Simulation summary

1. Lu2Pd2In [P4/mbm]: r2SCAN density of states within about 0.4 eV of the Fermi energy 0.532 states/eV per atom
2. CoNi3Si8 [Cmmm], neutral V_Si (next to 4 Ni), 24-atom cell: PBE density of states within about 0.4 eV of the Fermi energy 0.276 states/eV per atom
3. Cd4Se3S [Pm-3m], neutral V_Se, 32-atom cell: PBE (remark: doubtful: the average over energy may be far from the value at the Fermi level itself, and can even change the other way) density of states within about 0.4 eV of the Fermi energy 0.126 states/eV per atom
4. Nb2CN [P4/mmm]: r2SCAN density of states within about 0.4 eV of the Fermi energy 0.416 states/eV per atom
5. CrTaTe4 [Pmn2_1]: rev-vdW-DF2 density of states within about 0.4 eV of the Fermi energy 0.445 states/eV per atom, spin polarisation of the electronic states near the Fermi level -21.81 %, max. atomic spin moment m_s 2.683 μB
6. As₃BIn₂ [P3m1], zinc dopant on a boron site, (0001) biaxial strain ε_∥ = +3% (ordered-cell indexing), 1 of 4 sublattice sites: PBE (remark: doubtful: the cells may differ in a second way, such as a distortion that only some of them made, so their differences needn't come from the stated change) density of states within about 0.4 eV of the Fermi energy 0.190 states/eV per atom
7. TiNbCN [R3m], Zr substituting for Ti, 1 in 7: r2SCAN density of states within about 0.4 eV of the Fermi energy 0.320 states/eV per atom
8. CSi3 [Fmm2], neutral V_Si (next to 1 C), 32-atom cell: PBE density of states within about 0.4 eV of the Fermi energy 0.171 states/eV per atom
9. Ga3NPAs [Cm], S_As, 25% S: PBE density of states within about 0.4 eV of the Fermi energy 0.100 states/eV per atom
10. Fe3InC [Pm-3m]: PBE density of states within about 0.4 eV of the Fermi energy 0.964 states/eV per atom, spin polarisation of the electronic states near the Fermi level -35.11 %, max. atomic spin moment m_s 1.155 μB
11. LiAlSi [P4/nmm], Cd_Al, 25% Cd: PBE density of states within about 0.4 eV of the Fermi energy 0.211 states/eV per atom
12. WMoN2 [P3m1]: PBE density of states within about 0.4 eV of the Fermi energy 0.691 states/eV per atom
13. SnSi2Ge [P3m1]: r2SCAN (remark: doubtful) density of states within about 0.4 eV of the Fermi energy 0.048 states/eV per atom
14. TiIrO4 [Cmmm]: SCAN density of states within about 0.4 eV of the Fermi energy 0.343 states/eV per atom
15. LiMnAs [P4/nmm], Sn_As, 12.5% Sn: PBEsol (remark: not the ground state) density of states within about 0.4 eV of the Fermi energy 0.622 states/eV per atom, spin polarisation of the electronic states near the Fermi level -23.67 %, M_tot per cell 15.86 μB, max. atomic spin moment m_s 2.118 μB
16. LiTi2S4 [Fd-3m], neutral Ti vacancy, 28-atom cell: rVV10 density of states within about 0.4 eV of the Fermi energy 0.128 states/eV per atom
17. B2NAs [C2/m], C substituting for N, 12.5% C: vdW-DF-cx density of states within about 0.4 eV of the Fermi energy 0.155 states/eV per atom
18. BaCaPd4As4 [I4/mmm]: LAK density of states within about 0.4 eV of the Fermi energy 0.347 states/eV per atom
19. Fe9Co7 [Pm-3m], Al_Co (site 3 of 3), 1 in 14: PBE density of states within about 0.4 eV of the Fermi energy 0.650 states/eV per atom, spin polarisation of the electronic states near the Fermi level -44.65 %, M_tot per cell 70.71 μB, max. atomic spin moment m_s 2.772 μB
20. CuAl3 [C2/m], neutral V_Cu, 48-atom cell: r2SCAN density of states within about 0.4 eV of the Fermi energy 0.332 states/eV per atom
21. Ba2TiNbO6 [P4/mmm]: PBEsol density of states within about 0.4 eV of the Fermi energy 0.217 states/eV per atom, Voigt–Reuss–Hill shear modulus 107.3 GPa, isotropic Young's modulus in the Voigt–Reuss–Hill (VRH) scheme 268.6 GPa, C11 319.6 GPa, C12 114.1 GPa, C13 104.6 GPa
22. B20 PtAl [P2_13], neutral H_i, 32-atom cell: PBE density of states within about 0.4 eV of the Fermi energy 0.118 states/eV per atom
23. AlB2-type VB2, Fe_V, 1 in 8: PBE+rVV10L density of states within about 0.4 eV of the Fermi energy 0.431 states/eV per atom, spin polarisation of the electronic states near the Fermi level 4.02 %, M_tot per cell 2.585 μB, max. atomic spin moment m_s 1.850 μB
24. Hf2SiGe [Pmmm]: SCAN density of states within about 0.4 eV of the Fermi energy 0.428 states/eV per atom
25. Pt2SSe3 [P3m1]: SCAN density of states within about 0.4 eV of the Fermi energy 0.157 states/eV per atom
26. moncheite (PtTe2): r2SCAN+rVV10 (remark: doubtful) density of states within about 0.4 eV of the Fermi energy 0.347 states/eV per atom
27. WAl5 [P6_322]: revPBE density of states within about 0.4 eV of the Fermi energy 0.178 states/eV per atom
28. Tl6Sb5Bi [P-4m2], Pb_Tl (site 2 of 3), 1 in 12: PBE density of states within about 0.4 eV of the Fermi energy 0.243 states/eV per atom
29. VSe2, nanosheet, under +1.5% of biaxial strain in its plane: PBE (remark: not the ground state) density of states within about 0.4 eV of the Fermi energy 0.555 states/eV per atom, spin polarisation of the electronic states near the Fermi level 5.25 %, max. atomic spin moment m_s 0.844 μB
30. Cr3Si-type Mo3Si, W_Mo, 4.17% W: PBEsol density of states within about 0.4 eV of the Fermi energy 0.477 states/eV per atom
31. YRh2Si2 [I4/mmm], Pt_Rh, 1 in 10: r2SCAN density of states within about 0.4 eV of the Fermi energy 0.416 states/eV per atom
32. Sb [C2/m], under +0.75% of biaxial strain in the (11-20) plane: PBEsol (remark: doubtful) density of states within about 0.4 eV of the Fermi energy 0.183 states/eV per atom